Computed values

rev-vdW-DF2 predicts that CHCO on the (211) surface of rhodium has a shortest C-Rh distance (adsorbate C, surface Rh) of 2.02 Å, a shortest O-Rh distance (adsorbate O, surface Rh) of 2.07 Å, an intra-adsorbate C–H bond length of 1.10 Å, an intramolecular C–C bond length of the adsorbed species of 1.44 Å and an intra-adsorbate C–O bond length of 1.29 Å.